Computed values

Formula & Space group & Functional & Result \\
\hline
PuU2Tl3Te6 & No. 12 & r2SCAN+rVV10 & spacing between the uppermost valence band and the next one of like spin 0.06 eV \\
HfSc2CaO6 & No. 146 & DFT (r2SCAN) & E(VB) − E(VB−1) 0.06 eV \\